| formula | symmetry | case | method | remark | E_surf [J m⁻²] |
|---|---|---|---|---|---|
| Cu2BeSiTe4 | No. 121 | (112) slab | r2SCAN | may be polar | 0.45 |